Task: estimate the DFT-r2SCAN result for K₂Al₂Si₃O₁₀ (No. 43).
Answer: per-atom electron population of the occupied O(2p) states 5.2 and occupied O 2p band centre relative to the VBM -2.27 eV

Q: What does DFT-r2SCAN give for CaAu5Al2 (Immm)?
A: The per-atom electron population of the occupied Au(5d) states is 9.7, the centre of gravity of the occupied Au 5d states with respect to the Fermi energy is -4.95 eV, the per-atom electron population of the occupied Al(3p) states is 2.5 and the centre of gravity of the occupied Al 3p states with respect to the Fermi energy is -3.77 eV.

Q: What does DFT-r2SCAN give for ScHfNi₂Ga₄ (No. 38)?
A: The per-atom electron population of the occupied Sc(3d) states is 1.9, the centre of gravity of the occupied Sc 3d states with respect to the Fermi energy is -2.20 eV, the per-atom electron population of the occupied Hf(5d) states is 3.1, the centre of gravity of the occupied Hf 5d states with respect to the Fermi energy is -2.64 eV, the per-atom electron population of the occupied Ni(3d) states is 8.8 and the centre of gravity of the occupied Ni 3d states with respect to the Fermi energy is -2.32 eV.

Task: estimate the r²SCAN+rVV10 result for CuTeSe3 (P-1).
Answer: per-atom electron population of the occupied Cu(3d) states 9.6, centre of gravity of the occupied Cu 3d states with respect to the Fermi energy -2.88 eV, per-atom electron population of the occupied Te(5s) states 1.9, centre of gravity of the occupied Te 5s states with respect to the Fermi energy -12.01 eV, per-atom electron population of the occupied Te(5p) states 3.5 and centre of gravity of the occupied Te 5p states with respect to the Fermi energy -4.23 eV

Q: What does DFT-r2SCAN give for Mg2HgCdS4 (I-42m)?
A: The per-atom electron population of the occupied Hg(5d) states is 10, the occupied Hg 5d band centre relative to the VBM is -5.79 eV, the per-atom electron population of the occupied Cd(4d) states is 10, the occupied Cd 4d band centre relative to the VBM is -7.37 eV, the per-atom electron population of the occupied S(3p) states is 5.3 and the occupied S 3p band centre relative to the VBM is -1.81 eV.

Q: What does DFT-r2SCAN give for Cs3K2TcO6 (C2/m)?
A: The per-atom electron population of the occupied Cs(5p) states is 5.9, the occupied Cs 5p band centre relative to the VBM is -7.94 eV, the per-atom electron population of the occupied K(3p) states is 6.0, the occupied K 3p band centre relative to the VBM is -12.38 eV, the per-atom electron population of the occupied Tc(4d) states is 4.2 and the occupied Tc 4d band centre relative to the VBM is -4.10 eV.

Task: estimate the DFT-r2SCAN result for Ta₃Nb₂Fe₂ (No. 139).
Answer: per-atom electron population of the occupied Ta(5d) states 4.0, centre of gravity of the occupied Ta 5d states with respect to the Fermi energy -2.42 eV, per-atom electron population of the occupied Nb(4d) states 4.4, centre of gravity of the occupied Nb 4d states with respect to the Fermi energy -1.90 eV, per-atom electron population of the occupied Fe(3d) states 6.8 and centre of gravity of the occupied Fe 3d states with respect to the Fermi energy -2.18 eV

Task: estimate the DFT-r2SCAN result for K2SnS6O21 (P-3).
Answer: per-atom electron population of the occupied S(3p) states 1.4, occupied S 3p band centre relative to the VBM -6.22 eV, per-atom electron population of the occupied O(2p) states 4.8 and occupied O 2p band centre relative to the VBM -2.77 eV

Q: What does DFT-r2SCAN give for ErBi₂O₄I (No. 123)?
A: The per-atom electron population of the occupied O(2p) states is 5.0, the occupied O 2p band centre relative to the VBM is -2.83 eV, the per-atom electron population of the occupied I(5p) states is 5.5 and the occupied I 5p band centre relative to the VBM is -1.55 eV.

Task: estimate the DFT-r2SCAN result for Ba₂Pt₆GaB (No. 166).
Answer: per-atom electron population of the occupied Ga(4p) states 2.4, centre of gravity of the occupied Ga 4p states with respect to the Fermi energy -3.30 eV, per-atom electron population of the occupied B(2p) states 2.7 and centre of gravity of the occupied B 2p states with respect to the Fermi energy -4.71 eV

Task: estimate the DFT-r2SCAN result for Gd8Sn3O8 (C2/m).
Answer: per-atom electron population of the occupied Gd(5d) states 1.4, centre of gravity of the occupied Gd 5d states with respect to the Fermi energy -4.55 eV, per-atom electron population of the occupied Gd(4f) states 7.1, centre of gravity of the occupied Gd 4f states with respect to the Fermi energy -5.41 eV, per-atom electron population of the occupied Sn(5s) states 1.5 and centre of gravity of the occupied Sn 5s states with respect to the Fermi energy -7.08 eV

Q: What does DFT-r2SCAN give for Mg₂Cu₃In (No. 194)?
A: The per-atom electron population of the occupied Cu(3d) states is 9.8, the centre of gravity of the occupied Cu 3d states with respect to the Fermi energy is -3.15 eV, the per-atom electron population of the occupied In(5s) states is 1.5, the centre of gravity of the occupied In 5s states with respect to the Fermi energy is -6.23 eV, the per-atom electron population of the occupied In(5p) states is 3.4 and the centre of gravity of the occupied In 5p states with respect to the Fermi energy is -3.14 eV.

Q: What does r²SCAN+rVV10 give for Sr3Ga2Sb4 (C2/c)?
A: The per-atom electron population of the occupied Ga(4s) states is 1.1, the occupied Ga 4s band centre relative to the VBM is -7.26 eV, the per-atom electron population of the occupied Ga(4p) states is 2.1, the per-atom electron population of the occupied Sb(5s) states is 1.6, the occupied Sb 5s band centre relative to the VBM is -9.26 eV and the per-atom electron population of the occupied Sb(5p) states is 4.2.

Task: estimate the DFT-r2SCAN result for NiRuZnSn (No. 216).
Answer: per-atom electron population of the occupied Ni(3d) states 9.0, centre of gravity of the occupied Ni 3d states with respect to the Fermi energy -2.12 eV, per-atom electron population of the occupied Ru(4d) states 7.9, centre of gravity of the occupied Ru 4d states with respect to the Fermi energy -2.43 eV, per-atom electron population of the occupied Zn(3d) states 10 and centre of gravity of the occupied Zn 3d states with respect to the Fermi energy -7.73 eV

Q: What does DFT-r2SCAN give for ordered CaPd₂Sn₀.₅Si₁.₅ (No. 115)?
A: The per-atom electron population of the occupied Si(3p) states is 3.1 and the centre of gravity of the occupied Si 3p states with respect to the Fermi energy is -3.31 eV.

Q: What does DFT-r2SCAN give for CaPdGe (No. 62)?
A: The per-atom electron population of the occupied Pd(4d) states is 9.4, the centre of gravity of the occupied Pd 4d states with respect to the Fermi energy is -3.30 eV, the per-atom electron population of the occupied Ge(4s) states is 1.6, the centre of gravity of the occupied Ge 4s states with respect to the Fermi energy is -8.57 eV, the per-atom electron population of the occupied Ge(4p) states is 3.4 and the centre of gravity of the occupied Ge 4p states with respect to the Fermi energy is -2.55 eV.

Q: What does DFT-r2SCAN give for Ca₃Pd₈Bi (No. 160)?
A: The per-atom electron population of the occupied Pd(4d) states is 9.5, the centre of gravity of the occupied Pd 4d states with respect to the Fermi energy is -2.74 eV, the per-atom electron population of the occupied Bi(6s) states is 1.9, the centre of gravity of the occupied Bi 6s states with respect to the Fermi energy is -11.10 eV, the per-atom electron population of the occupied Bi(6p) states is 3.4 and the centre of gravity of the occupied Bi 6p states with respect to the Fermi energy is -3.50 eV.

Q: What does DFT-r2SCAN give for La₈MgAl₂ (No. 71)?
A: The per-atom electron population of the occupied La(5d) states is 2.4, the centre of gravity of the occupied La 5d states with respect to the Fermi energy is -1.13 eV, the per-atom electron population of the occupied La(4f) states is 0.1, the centre of gravity of the occupied La 4f states with respect to the Fermi energy is -0.78 eV, the per-atom electron population of the occupied Al(3p) states is 2.0 and the centre of gravity of the occupied Al 3p states with respect to the Fermi energy is -1.41 eV.

Task: estimate the r²SCAN+U result for InTiVF₆ (No. 15).
Answer: per-atom electron population of the occupied In(5s) states 1.9, occupied In 5s band centre relative to the VBM -2.76 eV, per-atom electron population of the occupied In(5p) states 0.3, occupied In 5p band centre relative to the VBM -6.51 eV, per-atom electron population of the occupied Ti(3d) states 1.9 and occupied Ti 3d band centre relative to the VBM -4.05 eV

Task: estimate the DFT-r2SCAN result for YNbCo2Sb2 (Pmn21).
Answer: per-atom electron population of the occupied Sb(5s) states 1.5, occupied Sb 5s band centre relative to the VBM -9.88 eV, per-atom electron population of the occupied Sb(5p) states 3.6 and occupied Sb 5p band centre relative to the VBM -3.31 eV

Task: estimate the DFT-r2SCAN result for Mg2RuSi2 (C2/m).
Answer: per-atom electron population of the occupied Ru(4d) states 7.8, centre of gravity of the occupied Ru 4d states with respect to the Fermi energy -2.72 eV, per-atom electron population of the occupied Si(3p) states 3.3 and centre of gravity of the occupied Si 3p states with respect to the Fermi energy -3.52 eV

Q: What does DFT-r2SCAN give for Ca₈Sn₂Ge (No. 12)?
A: The per-atom electron population of the occupied Sn(5s) states is 1.7, the centre of gravity of the occupied Sn 5s states with respect to the Fermi energy is -7.35 eV, the per-atom electron population of the occupied Sn(5p) states is 4.4, the centre of gravity of the occupied Sn 5p states with respect to the Fermi energy is -1.91 eV, the per-atom electron population of the occupied Ge(4s) states is 1.8 and the centre of gravity of the occupied Ge 4s states with respect to the Fermi energy is -8.19 eV.

Task: estimate the r²SCAN+rVV10 result for Tl₃AsCl₆ (No. 14).
Answer: per-atom electron population of the occupied Tl(6s) states 1.9, occupied Tl 6s band centre relative to the VBM -3.76 eV, per-atom electron population of the occupied Tl(6p) states 0.8, per-atom electron population of the occupied As(4s) states 2.0, occupied As 4s band centre relative to the VBM -9.71 eV and per-atom electron population of the occupied As(4p) states 2.2

Q: What does DFT-r2SCAN give for CuZn₂Ga (No. 63)?
A: The per-atom electron population of the occupied Ga(4p) states is 3.1 and the centre of gravity of the occupied Ga 4p states with respect to the Fermi energy is -4.11 eV.

Task: estimate the DFT-r2SCAN result for Co₆Ni₈Pt (No. 148).
Answer: per-atom electron population of the occupied Co(3d) states 7.7, centre of gravity of the occupied Co 3d states with respect to the Fermi energy -2.92 eV, per-atom electron population of the occupied Ni(3d) states 8.8, centre of gravity of the occupied Ni 3d states with respect to the Fermi energy -2.38 eV, per-atom electron population of the occupied Pt(5d) states 9.0 and centre of gravity of the occupied Pt 5d states with respect to the Fermi energy -4.46 eV

Task: estimate the DFT-r2SCAN result for Zr₃C₂O (No. 12).
Answer: per-atom electron population of the occupied Zr(4d) states 2.7, centre of gravity of the occupied Zr 4d states with respect to the Fermi energy -3.88 eV, per-atom electron population of the occupied C(2p) states 3.3, centre of gravity of the occupied C 2p states with respect to the Fermi energy -3.48 eV, per-atom electron population of the occupied O(2p) states 5.0 and centre of gravity of the occupied O 2p states with respect to the Fermi energy -6.44 eV

Q: What does DFT-r2SCAN give for ZrNi₁₅Si₄ (No. 123)?
A: The per-atom electron population of the occupied Zr(4d) states is 3.3, the centre of gravity of the occupied Zr 4d states with respect to the Fermi energy is -3.35 eV, the per-atom electron population of the occupied Ni(3d) states is 8.9, the centre of gravity of the occupied Ni 3d states with respect to the Fermi energy is -2.16 eV, the per-atom electron population of the occupied Si(3p) states is 3.0 and the centre of gravity of the occupied Si 3p states with respect to the Fermi energy is -5.11 eV.

Task: estimate the r²SCAN+U result for NaLaCoWO₆ (No. 4).
Answer: per-atom electron population of the occupied W(5d) states 3.0, occupied W 5d band centre relative to the VBM -4.91 eV, per-atom electron population of the occupied O(2p) states 4.9 and occupied O 2p band centre relative to the VBM -2.97 eV

Task: estimate the r²SCAN+rVV10 result for AgGa₄S₇ (No. 31).
Answer: per-atom electron population of the occupied Ag(4d) states 9.8, occupied Ag 4d band centre relative to the VBM -2.90 eV, per-atom electron population of the occupied Ga(4s) states 1.0, occupied Ga 4s band centre relative to the VBM -7.59 eV, per-atom electron population of the occupied Ga(4p) states 1.7 and per-atom electron population of the occupied S(3p) states 4.6

Task: estimate the DFT-r2SCAN result for niobium(V) oxide (Nb₂O₅) (No. 2).
Answer: per-atom electron population of the occupied Nb(4d) states 2.5, occupied Nb 4d band centre relative to the VBM -3.66 eV, per-atom electron population of the occupied O(2p) states 4.8 and occupied O 2p band centre relative to the VBM -2.36 eV

Q: What does DFT-r2SCAN give for Ti₅VPt₂ (No. 115)?
A: The per-atom electron population of the occupied Ti(3d) states is 3.0, the centre of gravity of the occupied Ti 3d states with respect to the Fermi energy is -1.46 eV, the per-atom electron population of the occupied V(3d) states is 3.9, the centre of gravity of the occupied V 3d states with respect to the Fermi energy is -1.42 eV, the per-atom electron population of the occupied Pt(5d) states is 8.8 and the centre of gravity of the occupied Pt 5d states with respect to the Fermi energy is -4.23 eV.

Q: What does DFT-r2SCAN give for LaMnRuAs₂ (No. 119)?
A: The per-atom electron population of the occupied La(5d) states is 2.2, the per-atom electron population of the occupied La(4f) states is 0.2, the centre of gravity of the occupied La 4f states with respect to the Fermi energy is -2.00 eV, the per-atom electron population of the occupied Mn(3d) states is 5.6, the centre of gravity of the occupied Mn 3d states with respect to the Fermi energy is -3.16 eV and the per-atom electron population of the occupied Ru(4d) states is 7.4.